First-principles data

α-quartz SiO2 [P3221, #154]; diffusion Monte Carlo on cohesion (with LDA's fixed nodes, against r²SCAN+rVV10); diffusion Monte Carlo correction to the cohesive energy: -0.06 eV atom⁻¹
NbNiAs2 [Pnma, #62]; r²SCAN; ρ: 8.11 g/cc; energy relative to competing phases: 0 meV/atom; E_coh: 4.75 eV atom⁻¹; electronic DOS g(E_F): 0.38 per eV per atom
sulvanite-type Cu3TaTe4; the RPA on formation and cohesion (on r²SCAN's orbitals); E_coh (RPA): 3.68 eV atom⁻¹; RPA energy of formation ΔE_f: -0.34 eV atom⁻¹
LiBeBO3 [P-1, #2]; r²SCAN; shear modulus: 54 GPa; tensile modulus: 138 GPa